DFT results

HISS gives V_O + S near the interface of a-Al2O3 on a-In3GaZn2O8 (d_int = 0.4 Å (in a-Al2O3, from interface #1)) (remark: one site in one model; a lower structure may be missing; the passivant doesn't stay bonded at the defect; its depth differs with its charge; not checked against measurements) a binding energy (positive if bound) relative to a free S atom (Fermi level at the VBM of amorphous In3GaZn2O8) of 8.65 eV and a binding energy (positive if bound) relative to a free S atom (Fermi level at mid-gap of amorphous In3GaZn2O8) of 2.27 eV.